PBEsol+DMFT gives hexagonal Au1 Ba2 Ni1 Sb2 (space group P6̄m2) a calculated E_g of 0.00 eV.